DFT results

[PBE+D3(BJ)] trigonal Ga₂PAs(112̄0) surface in P3m1, 5.9 Å slab: surface energy σ = 0.84 J/m²
[PET-OMat-S (machine-learned potential)] orthorhombic TiNiAl₄(010) surface in Amm2, 7.8 Å slab: surface energy σ = 1.46 J/m²
[GGA-PBE] rhombohedral CaZrNP(112̄0) surface in R3m, 7.1 Å slab: surface energy σ = 0.89 J/m²
[GGA-PBEsol] tetragonal PtNi₃Al₄(110) surface in P4/mmm, 10.2 Å slab: surface energy σ = 1.63 J/m²
[SevenNet-l3i5 (machine-learned potential)] orthorhombic TiW(100) surface in Cmmm, 11.0 Å slab: surface energy σ = 2.75 J/m²
[PW91] trigonal MgZnSe₂(112̄0) surface in P3m1, 6.2 Å slab (remark: doubtful: it includes the strain energy of another functional's geometry): surface energy σ = 0.41 J/m²
[GGA-PBEsol] hexagonal cobalt monoaluminide(101̄0) surface in P6₃/mmc, 4.6 Å slab (remark: doubtful: the cells may differ in a second way, such as a distortion that only some of them made, so their differences needn't come from the stated change): surface energy σ = 1.49 J/m²
[DFT-LDA] S-phase MgCuAl₂(001) surface, 14.1 Å slab (remark: doubtful: it includes the strain energy of another functional's geometry): surface energy σ = 1.63 J/m²
[r²SCAN] B4N3P in Cm, (010) surface, 4.1 Å film: surface energy σ = 1.54 J/m²
[GGA-PBE] orthorhombic InAlN₂(010) surface in Pmc2₁, 11.6 Å slab: surface energy σ = 1.44 J/m²
[GGA-PBEsol] Cu in Fm-3m, (001) surface, 8.9 Å film: surface energy σ = 1.84 J/m²; vs measured: Cu (Fm-3m): mean surface energy = 1.72 J/m² (polycrystal)
[LDA+U] zircon-type yttrium vanadate(110) surface, 7.5 Å slab (remark: doubtful: it includes the strain energy of another functional's geometry): surface energy σ = 1.07 J/m²
[MACE-MPA-0 (machine-learned potential)] rhombohedral In₂PSb(112̄0) surface in R3̄m, 5.9 Å slab: surface energy σ = 0.35 J/m²
[DFT-LDA] orthorhombic PdNiGe₂(110) surface in Pmm2, 9.7 Å slab (remark: doubtful: it includes the strain energy of another functional's geometry): surface energy σ = 1.00 J/m²
[PET-OMat-S (machine-learned potential)] CoPd in R-3m, (11-20) surface, 7.9 Å film: surface energy σ = 1.68 J/m²
[PET-MAD-S 1.6 (machine-learned potential)] rhombohedral cesium hexafluoroniobate(V) in R3̄, (112̄0) surface, 12.0 Å slab: surface energy σ = 0.13 J/m²
[optB88-vdW] Co2Al5 in C2/m, (100) surface, 4.2 Å film (remark: doubtful: it includes the strain energy of another functional's geometry): surface energy σ = 1.71 J/m²
[WC] hexagonal cadmium(II) telluride(101̄0) surface, 12.1 Å slab (remark: doubtful: it includes the strain energy of another functional's geometry): surface energy σ = 0.23 J/m²
[GGA-PBE] rhombohedral AsP(112̄0) surface in R3m, 10.9 Å slab (remark: doubtful: it includes the strain energy of another functional's geometry): surface energy σ = 0.50 J/m²
[RPBE] stishovite (SiO2) in P42/mnm, (100) surface, 8.5 Å film (remark: doubtful: it includes the strain energy of another functional's geometry): surface energy σ = 0.70 J/m²; vs measured: SiO2 (amorphous): mean surface energy = 0.259 J/m² (296 K, surface enthalpy, dried precipitated silica gel, heat of solution calorimetry)
[SevenNet-l3i5 (machine-learned potential)] monoclinic PdNiSi₂(010) surface in P2₁/m, 5.1 Å slab: surface energy σ = 1.40 J/m²
[rigid-ion Morse (force field)] monoclinic zirconium(IV) oxide(010) surface in P2₁/c, 5.2 Å slab: surface energy σ = 3.77 J/m²; vs measured: ZrO2 (monoclinic, P21/c): mean surface energy = 2.9 J/m² (surface enthalpy, hydrated surface, averaged over facets, calorimetry on nanoparticles)
[GGA-PBEsol] orthorhombic TiIrO₄(100) surface in Cmmm, 9.6 Å slab: surface energy σ = 1.51 J/m²
[revPBE] monoclinic Al₃PAsSb(010) surface in Cm, 6.1 Å slab (remark: doubtful: it includes the strain energy of another functional's geometry): surface energy σ = 0.65 J/m²